Formula & Symmetry & System & Theory & Remark & Result \\
\hline
layered perovskite Rb2MgF4 & - & +2% uniaxial deformation along [100] & hybrid DFT (HSE06) & without LO-TO splitting & highest-frequency Γ mode without LO–TO splitting 426 cm⁻¹ \\
La2W4SiGe3C2 & I4mm & - & hybrid DFT (HSE06) & - & volume per atom 17 A^3/atom \\
Ga1 Mn1 Ti1 & I4mm, no. 107 & in the VMnGa lattice & DFT (r2SCAN) & without LO-TO splitting & highest-frequency Γ mode without LO–TO splitting 358 cm⁻¹ \\
F1 H2 Na2 Rb1 & I4/mmm, no. 139 & - & hybrid DFT (HSE06) & - & calculated minimum direct band gap 5.085 eV; harmonic mean of the directional hole effective masses 1.634 m_0 \\
Mn1 O6 Sr2 Te1 & I4/m, no. 87 & - & EV93 & not the ground state & highest spin moment of any atom 4.439 μ_B \\
C1 Hf2 N2 Ti1 & I4mm, no. 107 & in the TiNb2CN2 lattice & DFT (r2SCAN) & - & density of states within about 0.2 eV of the Fermi energy 0.284 states/eV per atom; Drude plasma energy ħω_p averaged over directions 6.256 eV; Drude ħω_p (ab-plane component) 6.806 eV; c-axis unscreened plasma energy 4.977 eV; ρ0λ averaged over transport directions 9.658 10⁻¹⁶ Ω m²; basal-plane ρλ 8.335 10⁻¹⁶ Ω m² \\
Al3 Fe2 Mn1 & Cmmm, no. 65 & - & DFT (r2SCAN) & - & magnetization M 0.0 μB per atom \\
Hf1 Si1 V1 & P4/nmm, no. 129 & - & hybrid DFT (HSE06) & doubtful: it includes the strain energy of another functional's geometry & E_f -0.8 eV atom⁻¹ \\
Ba1 Y1 Zn4 & Immm, no. 71 & in the CaYZn4 lattice & MACE-MPA-0 (machine-learned potential) & - & softest optical mode frequency at q = 0 (negative if unstable) -39.63 cm⁻¹ \\
Ca1 Ir2 Zr2 & I4/mmm, no. 139 & +1.5% (001) biaxial strain & PET-OMAD-S (machine-learned potential) & without LO-TO splitting & highest-frequency Γ mode without LO–TO splitting 237 cm⁻¹ \\
zinc tungstate & P2/c, no. 13 & -2% uniaxial deformation along [010] & hybrid DFT (HSE06) & - & calculated minimum direct band gap 4.579 eV; strain-induced change in total energy 1.961 meV atom⁻¹; uniaxial stress (tension positive) -2.916 GPa \\
S2 Se2 Sn5 Te1 & R3m, no. 160 & - & DFT (LDA) & - & E_f -0.4 eV atom⁻¹ \\